Calculated properties

| Crystal | System | Method | Remark | Isotropic ⁶⁷Zn hyperfine coupling [MHz] | Principal ⁶⁷Zn hyperfine value (smallest in size) [MHz] | Principal ⁶⁷Zn hyperfine value (middle in size) [MHz] | Principal ⁶⁷Zn hyperfine value (largest in size) [MHz] |
|---|---|---|---|---|---|---|---|
| amorphous gallium zinc oxide with an atomic Ga:Zn ratio of 1:5 | Zn atom (neighbours O at 1.86 and 1.94 Å; H at 1.65 Å; nearest metal Ga at 2.68 Å; 1.58 Å from the defect) at an O vacancy holding one H (charge 0; as H on metal; the missing O was bonded to 1 Ga and 3 Zn; nearest metals Zn at 1.6 Å, Ga at 1.9 Å, Zn at 2.3 Å, Zn at 2.3 Å and Ga at 3.2 Å) | r2SCAN | not checked against measurements; a learned potential made the glass; it may ionize in a larger cell; the isotropic part lacks core polarization; this form is never the stable one in HSE06 | -37.2 | -30.5 | -35.8 | -45.5 |
| low-density a-InGaZnO₄ (ρ = 5.24 g/cm³) | Zn atom (neighbours O at 1.96, 2.05, 2.06 and 2.07 Å; nearest metal In at 3.10 Å; 2.22 Å from the defect) at an O vacancy with one H 2.5 Å away (charge 0; as H on metal; the missing O was bonded to 1 In, 1 Ga and 1 Zn; the metals nearest to the vacant site are In at 2.0 Å, Zn at 2.2 Å, In at 2.6 Å, Ga at 3.1 Å and Zn at 3.1 Å) | LAK on r²SCAN geometries | not checked against measurements; a learned potential made the glass; the isotropic part lacks core polarization; this form is never the stable one in HSE06 | 16.3 | 10.7 | 11.4 | 26.7 |